Calculated properties

formula & system & functional & remark & result \\
\hline
Cl_O defect in amorphous InGaZnO4 & host O site with Zn/Ga/In/In neighbours originally at 1.97/2.01/2.11/2.54 Å, EF at CB minimum, w.r.t. ½Cl2 and ½O2 & DD-PBE0 & a learned potential made the glass; not checked against measurements; one site in one model; includes a lasting rearrangement of the glass & formation energy of the defect in the -1 charge state 2.81 eV \\
NH/Mo(110) with 12.5 NH nm⁻² preadsorbed & in-plane cell area 1.12 nm² & RPBE//rev-vdW-DF2 & the same calculation in rev-vdW-DF2 missed its lab check on clean surfaces; the layer rearranges into a higher form than its reference, and a lower one may exist & formation energy relative to NH3(g) and H2(g) 0.10 eV; change in E_ads with respect to the pristine surface (positive = less strongly bound) 1.06 eV \\
RuO(chd) adsorbed on Ru(10-11) & chd: 1,3-cyclohexadiene & r2SCAN+rVV10//rev-vdW-DF2 & the same calculation in rev-vdW-DF2 missed its lab check & reaction energy to form it from solid ruthenium and gaseous CH4, H2O and H2 4.83 eV \\